Computed values

compound & case & functional & shortest Zr–O bond [Å] & Zr-O bond length (max) [Å] & Zr–H bond length [Å] \\
\hline
($\bar{1}$11)-oriented monoclinic ZrO$_{2}$ after surface hydroxylation (4.5 × 10¹⁴ OH/cm² in bridging sites) & surface Zr atom (bonded to 7 O and H; 1.7 Å below the adsorbate-free surface's top heavy atom) beside intact adsorbed trisilylamine, surface concentration Γ = 0.75 nm⁻² & r2SCAN+rVV10 & 2.03 & 2.33 & 2.15 \\